Calculated properties

bare (100) face of W, one impact of a neutral 8 eV He atom, incident along the normal, on a line that passes 1.18 Å from W at the top and 1.79 Å from W at the top, slab at 0 K, depths below the host's highest atom, negative above it
functional: r²SCAN molecular dynamics
remark: one trajectory, not a mean
distance from the projectile to its nearest atom (at 25.3 fs): 1.70 Å
distance from the projectile to its nearest atom (at 33.9 fs): 1.46 Å
distance from the projectile to its nearest atom (at 38.1 fs): 1.73 Å
distance from the projectile to its nearest atom (at 41.7 fs): 2.25 Å
distance from the projectile to its nearest atom (at 48.7 fs): 3.44 Å

initially bare Si(100), with buckled dimers (p(2×2)), after adding 10.2 Cl per nm², one impact of a neutral 25 eV Ar atom, incident along the normal, aimed at a point 0.1 Å from the highest Si atom, on a line that passes 1.85 Å from Cl 1.0 Å above the top and 0.10 Å from Si at the top, slab at 0 K, depths below the host's highest atom, negative above it
functional: r²SCAN molecular dynamics
remark: one trajectory, not a mean
distance from the projectile to its nearest atom (at 1.2 fs): 3.67 Å
distance from the projectile to its nearest atom (at 7.1 fs): 3.12 Å
distance from the projectile to its nearest atom (at 13.1 fs): 2.64 Å
distance from the projectile to its nearest atom (at 19.2 fs): 2.26 Å
distance from the projectile to its nearest atom (at 26.5 fs): 1.69 Å
distance from the projectile to its nearest atom (at 30.4 fs): 1.59 Å

bare (111) face of Cu, one impact of a neutral 5 eV F atom, incident along the normal, aimed at a point 0.1 Å from the highest Cu atom, on a line that passes 0.10 Å from Cu at the top and 1.36 Å from Cu 2.1 Å below the top, slab at 0 K, depths below the host's highest atom, negative above it
functional: r²SCAN molecular dynamics
remark: one trajectory, not a mean
distance from the projectile to its nearest atom (at 1.1 fs): 2.81 Å
distance from the projectile to its nearest atom (at 8.4 fs): 2.17 Å
distance from the projectile to its nearest atom (at 15.2 fs): 1.53 Å
distance from the projectile to its nearest atom (at 20.1 fs): 1.29 Å
distance from the projectile to its nearest atom (at 29.2 fs): 1.98 Å
distance from the projectile to its nearest atom (at 40.9 fs): 2.98 Å

bare Pt(111), one impact of a neutral 14.3 eV Xe atom, incident at 45° from the normal, on a line that passes 1.53 Å from Pt at the top and 1.54 Å from Pt at the top, slab at 0 K, depths below the host's highest atom, negative above it
functional: r²SCAN molecular dynamics
remark: one trajectory, not a mean
distance from the projectile to its nearest atom (at 1.3 fs): 4.45 Å
distance from the projectile to its nearest atom (at 16.5 fs): 4.02 Å
distance from the projectile to its nearest atom (at 30.6 fs): 3.69 Å
distance from the projectile to its nearest atom (at 44.8 fs): 3.29 Å
distance from the projectile to its nearest atom (at 59 fs): 2.73 Å
distance from the projectile to its nearest atom (at 73.6 fs): 2.25 Å